Simulation summary

Q: What does PET-MAD-S 1.6 (machine-learned potential) give for Cs4Li4Te3Se (I4mm)?
A: The ΔHf is -1.30 eV per atom.

Task: estimate the hybrid DFT (HSE06) result for Sc4IrAu (P4/mmm).
Answer: ΔHf -0.66 eV per atom

Q: What does DFT (PBEsol) give for NaRhO2 (R3m)?
A: The ΔHf is -1.13 eV per atom.

Task: estimate the DFT (PBEsol) result for BaTaNO2 (P4mm).
Answer: ΔHf -2.47 eV per atom

Q: What does PET-MAD-S 1.6+D3(BJ) (machine-learned potential) give for Cd2Al2S2Se3 (P-3m1)?
A: The ΔHf is -0.95 eV per atom.

Task: estimate the rVV10 result for laitakarite (Bi4Se3).
Answer: ΔHf -0.27 eV per atom

Q: What does optPBE-vdW give for Hg3SSe2 (Cmc21)?
A: The ΔHf is -0.12 eV per atom.

Task: estimate the hybrid DFT (HSE06) result for V2W (I4/mmm).
Answer: ΔHf -0.05 eV per atom

Q: What does hybrid DFT (HSE06) give for TiHf2Ga (P4/mmm) (remark: doubtful: it includes the strain energy of another functional's geometry)?
A: The ΔHf is -0.23 eV per atom.

Q: What does PET-MAD-S 1.6 (machine-learned potential) give for Ga4AlP3As2 (R3m)?
A: The ΔHf is -0.52 eV per atom.

Q: What does r2SCAN+D3(BJ) give for Mg2PbGeBi4 (I-4)?
A: The ΔHf is 0.06 eV per atom.

Task: estimate the DFT-LDA result for Cs2Ba2BiSb (P-4m2).
Answer: ΔHf -0.66 eV per atom